- NbH2Cp adsorbed on Si-terminated NbSi2(10-12): rev-vdW-DF2 (remark: the surface itself rearranges) minimum adsorbate–surface Nb–Si distance 2.51 Å, d_min(Nb_ads-Nb_surf) 2.96 Å, minimum adsorbate–surface H–Nb distance 1.95 Å, longest Nb-C bond length in the adsorbate 2.41 Å, longest intra-adsorbate C-C bond length 1.43 Å, longest Nb-H bond length in the adsorbate 2.02 Å